Computed values

Task: estimate the r²SCAN+rVV10 result for TaMoTe4 (Pmn21).
Answer: CIELAB lightness 68, a* 1, b* coordinate in CIELAB colour space -2 and CIE 1976 a,b chroma 2

Task: estimate the DFT (r2SCAN) result for tetragonal Fe₈As (I4/mmm, No. 139).
Answer: CIELAB lightness 80, a* 1, b* coordinate in CIELAB colour space 4 and CIE 1976 a,b chroma 4

Task: estimate the DFT (r2SCAN) result for alpha-Sr₂GeN₂.
Answer: CIELAB lightness 53, a* 1, b* coordinate in CIELAB colour space -6 and CIE 1976 a,b chroma 7

Q: What does DFT (r2SCAN) give for cubic NbCoRhGa (F4̄3m, No. 216)?
A: The CIELAB lightness is 79, the a* is -1, the b* coordinate in CIELAB colour space is 1 and the CIE 1976 a,b chroma is 2.

Q: What does DFT (r2SCAN) give for tetragonal MgNb₃Ir₄ (P4/mmm, No. 123)?
A: The CIELAB lightness is 80, the a* is -2, the b* coordinate in CIELAB colour space is -1 and the CIE 1976 a,b chroma is 3.

Q: What does DFT (r2SCAN) give for monoclinic Ba₃Zn₂Ge₄ (C2/m, No. 12)?
A: The CIELAB lightness is 72, the a* is 0.00, the b* coordinate in CIELAB colour space is 3 and the CIE 1976 a,b chroma is 3.

Q: What does DFT (r2SCAN) give for orthorhombic Pd₅Bi₃ (Cmcm, No. 63)?
A: The CIELAB lightness is 81, the a* is 1, the b* coordinate in CIELAB colour space is 3 and the CIE 1976 a,b chroma is 3.

Task: estimate the DFT (r2SCAN) result for Y2MnIr3 (R-3m).
Answer: CIELAB lightness 79, a* -1, b* coordinate in CIELAB colour space 1 and CIE 1976 a,b chroma 1

Task: estimate the DFT (r2SCAN) result for LiErGe (P-62m).
Answer: CIELAB lightness 76, a* 3, b* coordinate in CIELAB colour space -4 and CIE 1976 a,b chroma 5

Q: What does DFT (r2SCAN) give for tetragonal Mg₂NiAg (P4/mmm, No. 123)?
A: The CIELAB lightness is 84, the a* is -3, the b* coordinate in CIELAB colour space is -8 and the CIE 1976 a,b chroma is 8.

Q: What does DFT (r2SCAN) give for orthorhombic MgZr₆Rh₅ (Immm, No. 71)?
A: The CIELAB lightness is 76, the a* is 2, the b* coordinate in CIELAB colour space is 9 and the CIE 1976 a,b chroma is 9.

Q: What does DFT (r2SCAN) give for orthorhombic TiRh₂ (Cmmm, No. 65)?
A: The CIELAB lightness is 83, the a* is 0.00, the b* coordinate in CIELAB colour space is 0.00 and the CIE 1976 a,b chroma is 1.